Calculated properties

gaseous ZrCl(OMe), name: chloro(methoxo)zirconium | binary-encounter-Bethe (BEB) theory on G0W0 levels//ωB97X-D3(BJ) (remark: not checked against measurements; a ground state's spin is unsure) | total electron impact ionisation cross-section at 50 eV 13.6 Å² | total electron impact ionisation cross-section at 70 eV 14.1 Å² | total electron impact ionisation cross-section at 100 eV 13.6 Å² | total electron impact ionisation cross-section at 200 eV 10.6 Å² | total electron impact ionisation cross-section at 500 eV 6.18 Å² | total electron impact ionisation cross-section at 1000 eV 3.73 Å²
vitreous Hf$_2$Si$_2$O$_5$N$_2$, reaction Si-N + HCl → Si-Cl + H-N of one molecule with one Si-N bond, product state of a bond of 1.7 Å taken as typical, attacked Si having 2 O and 2 N neighbours, leaving N having 3 Si neighbours at 122° and 123° from the bond | r2SCAN+rVV10 (remark: a learned potential made the glass; other bonds change too; the molecule splits at another bond first) | q$_{Bader}$(attacked Si) 3.12 e | Bader charge of the leaving nitrogen -1.96 e | Bader charge on the Cl atom of the molecule -0.77 e | Bader charge on the transferred H atom 0.47 e
cubic Y$_2$O$_3$, F–F complex (F$_{\mathrm{O}}$–F$_{\mathrm{O}}$), charge +1, spin 1/2, about C1 symmetry, nucleus: Y with 4 O at 2.19 to 2.30 Å and 2 F at 2.32 to 2.42 Å, with the most spin | r2SCAN on HSE06 geometries (remark: hardly checked against measurements for such a metal; this charge is never the stable one; the orbital term is left out, and may be large; the isotropic part lacks core polarization) | isotropic HFCC of ⁸⁹Y -43.3 MHz | ⁸⁹Y dipolar hyperfine coupling constant T (A∥ = A$_{iso}$ + 2T) -4.59 MHz
amorphous Ga-Zn mixed oxide with a molar Ga-to-Zn ratio of 5:1, O atom (neighbours Ga at 1.85 Å (which has 4 O), Ga at 1.87 Å (4 O), Ga at 2.03 Å (4 O); 2.97 Å from the defect) at an O vacancy (charge +2; the missing O was bonded to 3 Ga and 1 Zn; nearest metals Ga at 1.9 Å, Zn at 2.4 Å, Ga at 2.4 Å, Ga at 2.5 Å and Ga at 3.2 Å), broadening width 1 eV, energies corrected to reproduce the experimental peak in ZnO | r2SCAN with half a core hole (remark: not checked against measurements; a learned potential made the glass) | O K-edge XAS peak cross-section (1st of 5 peaks) 0.94 Mb | O K-edge XAS intensity at the top of peak 2 of 5 (as a cross section) 0.83 Mb | maximum cross-section of the 3rd of 5 peaks in the O K-edge absorption spectrum 0.90 Mb | O K-edge XAS intensity at the top of peak 4 of 5 (as a cross section) 0.74 Mb | O K-edge XAS intensity at the top of peak 5 of 5 (as a cross section) 0.77 Mb
[Sc(C$_2$H$_7$O$_7$P$_2$)(H$_2$O)$_6$]2+ in water, square antiprismatic, singlet, ligand bound by 2 phosphoryl O, protonated at alcohol O and phosphoryl O ×3; ligand, in any protonation state: 1-hydroxyethane-1,1-diphosphonate | ωB97M-V/SMD//B3LYP-D4 with no outer waters | Sc charge in Knizia's intrinsic atomic orbital scheme 1.42 e | q$_{IAO}$(1-hydroxyethane-1,1-diphosphonate) -0.33 e | average H2O ligand charge (IAO) 0.15 e | IAO charge on the most positive H 0.455 e
the reaction Cu(hfac)(cod)* → Cu(CF3C(O)CC(CF3)O)(cod)* + H* on Al-terminated θ-CuAl2(001) precovered with 1.6 CH3CH(CH2)CH3 per nm², 1.83 nm² cell, cod: 1,5-cyclooctadiene, hfac: hexafluoroacetylacetonate | harmonic transition-state theory on optB88-vdW//rev-vdW-DF2 (remark: the same calculation in rev-vdW-DF2 missed its lab check on clean surfaces' barriers; the surface itself rearranges; an adsorbed state may be short-lived; it may split as it lands; the layer has a lower arrangement that the search missed; the layer rearranges into a lower form than its reference; may be too fast, as any rise to the separated fragments isn't counted) | log10(k$_1$/s⁻¹), forward step, T = 200 °C -7.3 | log10(k$_1$/s⁻¹), forward step, T = 300 °C -3.6 | log10(k$_1$/s⁻¹), forward step, T = 400 °C -1.0
CH$_3$CH$_2$CH$_2$CH$_3$* → CH$_3$CH$_2$CH$_2$CH$_2$* + H* on Al/Ru-terminated RuAl(110) | r2SCAN+rVV10//rev-vdW-DF2 (remark: the same calculation in rev-vdW-DF2 missed its lab check; the slab's lower magnetic state isn't used) | E$_a$ from the adsorbed reactant 0.62 eV | TS energy vs. gas-phase reactant -0.12 eV
short-circuited Mo(110)/wurtzite Al$_{0.67}$Sc$_{0.33}$N(0001)/Mo(110) capacitor, 8 cation planes thick, ordered alloy with zigzag chains of the rarer cation, bcc Mo strained to fit the film, abrupt single-domain model, with Al in place of all the outermost cations at its top interface, polarized toward the top interface | r2SCAN+rVV10 (remark: the same calculation in HSE06 missed its lab check) | electron injection barrier at the electrode from which the polarization points away 0.93 eV | electron Schottky barrier height with polarization pointing toward the interface 1.36 eV | φ$_{Bp}$ at the interface where P points from the electrode into the film 2.34 eV | p-type Schottky barrier with polarisation pointing towards the interface 1.92 eV
bare hexagonal La2O3(0001), ordered monolayer of the sulfonic acid C18H38O3S (R-SO3H → RSO3* + H*, R = octadecyl, H* on a surface anion), 3.74 molecules per nm², 2 per cell | optB88-vdW on rev-vdW-DF2 geometries (remark: this kind of calculation missed its lab check; such changes were mostly too negative; includes a rearrangement of the surface) | work function shift ΔΦ on coating (vacuum-level step, excluding band bending) -0.26 eV
SiO$_2$ on (110)-oriented Si$_{0.75}$Ge$_{0.25}$ strained to match the silicon lattice, Si atom (bonded to 1 B at 2.07 Å, 2 Si at 2.35 to 2.36 Å and 1 Ge at 2.45 Å; bonded to the added B; 0.8 Å into the Si0.75Ge0.25 from the interface) at a Si dangling bond (backed by two O and one Si) with B in place of the Si (charge 0; 1.1 Å into the amorphous SiO2 from the interface) in a stack | PBEsol ΔSCF on HSE06 geometries (remark: atoms' shifts narrowly missed their lab check; one small model of the interface; the frozen core made Si's shifts 12% too large in test molecules) | Si 2p XPS chemical shift relative to the average binding energy inside defect-free Si$_{0.75}$Ge$_{0.25}$ -0.14 eV | initial-state contribution to the Si 2p core-level shift relative to the mean line position inside defect-free Si$_{0.75}$Ge$_{0.25}$ -0.33 eV | final-state shift ΔE$_{fin}$(Si 2p) relative to the defect-free Si$_{0.75}$Ge$_{0.25}$ interior mean 0.19 eV
GaAs(110), with one OH on each top Ga and one H on each top As, etch step *Ga + *OH + HF(g) + NH3(g) → *Ga-F + H2O(g) + NH3(g) (HF turning OH into H2O, with NH3 as the proton's relay), 1.35 nm² cell | r2SCAN+rVV10 (remark: the surface is metastable, as it has a lower form) | zero-point energy contribution to the activation energy from the adsorbed state 0.01 eV | ZPE correction to E$_{TS}$ (referenced to separated reactants) 0.18 eV | ZPE correction to the co-adsorption energy of the two molecules in the pre-reaction state 0.18 eV | difference in zero-point vibrational energy between the separated products and the separated reactants 0.02 eV
CoCp(CO)2 adsorbed on Si(111), with one CH3 on each top Si atom, 0.87 intact molecules per nm² | r2SCAN+rVV10 | surface distortion energy 0.00 eV | deformation energy of the adsorbate 0.00 eV | adsorbate-surface interaction energy relative to the deformed fragments -0.43 eV | nonlocal dispersion component of E$_{ads}$ -0.30 eV
single Nb adatom on the Ta(110) surface | RPBE (remark: the same calculation in r2SCAN+rVV10 missed its lab check on metal adatoms; functionals disagree on its spin) | atomic adsorption energy with respect to the isolated atom (negative means binding) -5.470 eV
amorphous In-Ga mixed oxide with a molar In-to-Ga ratio of 3:1, O atom (neighbours In at 2.06 Å (which has 6 O), In at 2.06 Å (5 O), In at 2.17 Å (6 O)), defect-free, melt-quenched sample 8, broadened by 1 eV, energy scale aligned to the experimental peak of ZnO | r2SCAN with half a core hole (remark: such values missed their lab check; a learned potential made the glass) | O K-edge XANES onset energy at σ = 0.25 Mb 531.27 eV | normalized first moment of the O K-edge XAS spectrum over 528–548 eV 538.59 eV | O K-edge XAS peak position (1st of 2 peaks) 533.4 eV | absorption peak position E$_{peak}$ at the O K edge (peak 2 of 2) 539.5 eV
ferroelectric Pca2_1 Hf$_{0.5}$Zr$_{0.5}$O$_2$(001) film sandwiched between Ti-terminated TiN(111) electrodes under short-circuit conditions, 8 cation planes thick, ordered alloy, rock-salt TiN strained to fit the film, single domain, polarization counted from cubic fluorite, with Sn in place of all the outermost cations at its top interface, polarized toward the top interface | LDA on r2SCAN+rVV10 geometries (remark: the same calculation in HSE06 missed its lab check; an interface reacted) | electron injection barrier at the electrode from which the polarization points away 0.81 eV | electron Schottky barrier height with polarization pointing toward the interface 1.58 eV | φ$_{Bp}$ at the interface where P points from the electrode into the film 3.22 eV | p-type Schottky barrier with polarisation pointing towards the interface 2.45 eV
In at the bcc Mo Σ3(110) twist grain boundary, A = 0.84 nm² per solute | r2SCAN (remark: not checked against measurements) | surface segregation energy from a substitutional site in bulk Mo, solute at its most stable site on either fracture surface (negative if bound) -2.18 eV
cubic PtAl in P2$_1$3, unsupported (100) film with a thickness of 4.88 nm, made, 40 layers of atoms, each face ending in aluminum and platinum, cut 0.92 Å above the Al/Pt layer beneath | r2SCAN (remark: this method missed its lab check on elements' work functions) | work function Φ 4.53 eV
4H-SiC in P63mc, O on C's site next to Sc on Si's site, 4H polytype, charge 0, spin 1/2, on the hexagonal site of C and the quasi-cubic site of Si, about C1 symmetry, nucleus: Si with 4 C at 1.87 to 1.89 Å, 2.93 Å from the atom with the most spin | PBEsol on HSE06 geometries | integrated spin magnetization in the atom's Voronoi volume 0.029 electrons
pristine β-Si$_3$N$_4$(10$\bar{1}$0), C atom (in CH3Al; bonded to 3 H and Al) of reacted AlMe3 (split into CH3Al (on N) and 2 × CH3 (on Si)), coverage 0.76 × 10¹⁴ cm⁻² | r2SCAN on r2SCAN+rVV10 geometries (remark: other products may be lower) | Bader atomic charge q(C) in the electronic ground state -0.79 e | final-state Bader charge of C, including the core-hole charge -1.39 e | number of electrons gained by the adsorbate on core-hole formation from Bader analysis, which overestimates the charge transfer 0.17
hexagonal HfB$_2$ in P6/mmm, Cl$_{\mathrm{i}}$ migration, direction of maximum diffusivity [001], in Cl$_2$ at 1 bar, extrapolated from infinite dilution, compound phases not considered | r2SCAN+rVV10 + harmonic transition-state theory on rescaled r2SCAN geometries and vibrations (remark: not checked against measurements) | log₁₀ of the permeability Φ (atoms m⁻¹ s⁻¹) at 100 °C -162.3 | log₁₀ of the permeability Φ (atoms m⁻¹ s⁻¹) at 400 °C -82.0 | log₁₀ of the permeability Φ (atoms m⁻¹ s⁻¹) at 800 °C -44.8
the aqueous cleavage of the Si-H bond of Si(SiH3)2F-H (a cluster model of silicon) by water (helped by H3PO4), 3 further explicit waters, etchant at 1 mol/L, associative path | ωB97M-V/SMD//B3LYP-D4 (remark: this method missed its lab check) | electronic energy change from the isolated reactants to the product complex -82.0 kJ mol⁻¹
Ga vacancy with added 2 H near the interface of Al$_2$O$_3$ on GaN(0001), depth 3.4 Å in the GaN, Ga-polar (0001) face against Al$_2$O$_3$, interface 1 | HISS (remark: one site in one model; a metastable level in HSE06; the same calculation in HSE06 missed its lab check) | energy of the 0/-1 transition level relative to the valence-band edge of GaN 1.54 eV
In–N bond oxidation in InCl$_2$(H$_2$O)-NH$_2$ (InN cluster model) by aqueous Br$_2$, 3 additional explicit water molecules, 1 M etchant, stepwise oxidation | LC-ωPBE-D3(BJ)/SMD//B3LYP-D4 (remark: this method missed its lab check; includes the metal's uptake of water; the metal may hold too few waters) | Gibbs free energy of the product complex relative to the separated reactants at 25 °C -24.6 kJ mol⁻¹
Ti atom inserted into amorphous TiB$_2$, relaxation started from the biggest holes in the network, averaged over sites | r2SCAN (remark: a learned potential made the glass) | atoms-in-molecules (AIM) charge on Ti at the saddle of the easiest diffusion jump 1.22 e | Bader atomic volume of Ti at the saddle point of the lowest-barrier jump 10.0 Å3 | magnetic moment on Ti at the transition state for the lowest-energy-barrier hop 0.2 μ_B | d$_{min}$(Ti–X), X = any atom, at the lowest-energy-barrier saddle point 2.14 angstrom
the reaction Ru(MeCp)2* → Ru(cyclo[C(CH2)CHCHCHCH])(MeCp)* + H* on Ru(0001) precovered with 7.5 NH per nm², 1.59 nm² cell | r2SCAN+rVV10//rev-vdW-DF2 (remark: the same calculation in rev-vdW-DF2 missed its lab check on clean surfaces' barriers; the layer has a lower arrangement that the search missed; it binds differently on the clean surface) | ΔΔE_TS (covered − clean, each vs. gas phase) 0.87 eV
amorphous In-Zn mixed oxide with a molar In-to-Zn ratio of 5:1, undefected | LAK on r2SCAN geometries (remark: such values missed their lab check; a learned potential made the glass) | mean size of the quadrupole coupling C_Q of ⁶⁷Zn, highest of 7 quenched samples 23.7 MHz | 1σ scatter of the mean absolute C_Q = e²qQ/h of ⁶⁷Zn over 7 quenched samples 1.8 MHz
first transition state in the aqueous cleavage of the Si-O bond of Si(OSiH3)2(OH)-OH (a cluster model of SiO2) by OH⁻, 3 further explicit waters, etchant at 1 mol/L, associative path; at this point: Si-O forms and H transfer | B3LYP-D4/C-PCM | distance between the central Si and the leaving O 1.650 angstrom | imaginary frequency magnitude 196 1/cm | incipient Si–O bond length 2.362 angstrom | angle between the forming bond and the leaving-group bond 82 °
reaction SiH$_2$F$_2$* → SiH$_2$F* + F* on Si-terminated ZrSi$_2$(021) (axes c < a < b) | harmonic transition-state theory on RPBE//rev-vdW-DF2 (remark: DFT didn't follow the whole path) | common logarithm of the rate constant of the back reaction in s⁻¹ per site, at 300 °C and unit coverages 1.2 | log10 of the reactive sticking probability at 300 °C -11.0
GaN(0001) with three F for every four top Ga atoms, ligand transfer F* + Hacac → acac* + HF, which hands acac to a top Ga atom (originally bonded to 3 N and 3 F), A = 1.40 nm² per surface cell | ωB97M-V//r2SCAN+rVV10 (remark: r2SCAN+rVV10 missed its lab check on barriers; a higher saddle may lie on the way; other bonds change too; the barrier may be largely the molecule's release from another site; the polar slab has an unscreened field) | forward activation barrier starting from the adsorbed reactant 0.39 eV | TS energy relative to separated reactants -2.61 eV | reverse activation energy from the adsorbed products 0.38 eV
SiO$_2$(101) (α-cristobalite, 4.9 single silanols/nm²), reaction O-H* + BEt3 → O-BEt2* + C2H6 (first ligand exchange), lateral cell size 1.63 nm² | HSE06-D3(BJ)//r2SCAN+rVV10 with a ωB97M-V cluster correction (remark: r2SCAN+rVV10 missed its lab check on barriers) | E(TS) − E(adsorbed reactants) 1.09 eV | E$_{TS}$ relative to the separated reactants 0.51 eV | reverse activation energy relative to the adsorbed products 2.47 eV | overall energy barrier including desorption (largest rise from any state to a subsequent one) 1.09 eV
Zn/Sn co-substituted wurtzite GaN with cation-site fractions of 25% Zn and 25% Sn, unstressed, disorder represented by a single Ga$_{24}$Zn$_{12}$Sn$_{12}$N$_{48}$ quasirandom cell | r2SCAN+rVV10 | N effective coordination number 3.9 | average bond length of N 1.997 angstrom
slab model of the orthorhombic Pca21 Hf$_{0.5}$Zr$_{0.5}$O$_2$ (001) surface (free-standing, 6 cation layers), polarization parallel to c, Hf and Zr on alternate planes, 1×2 cell, 2 × (OH⁻ added at the polarization's positive face, H⁺ added at its negative face), 2 Lu substituting Hf and 1 O vacancy per 53 Å² cell, dopants in the middle layers of the film | r2SCAN+rVV10 (remark: not checked against measurements) | layer-resolved mean bond-vector change on doping, cation layer 1 from the positive polar surface 0.03 angstrom | layer-resolved mean bond-vector change on doping, cation layer 2 from the positive polar surface 0.04 angstrom | layer-resolved mean bond-vector change on doping, cation layer 3 from the positive polar surface 0.17 angstrom | layer-resolved mean bond-vector change on doping, cation layer 4 from the positive polar surface 0.31 angstrom | layer-resolved mean bond-vector change on doping, cation layer 5 from the positive polar surface 0.49 angstrom | layer-resolved mean bond-vector change on doping, cation layer 6 from the positive polar surface 0.48 angstrom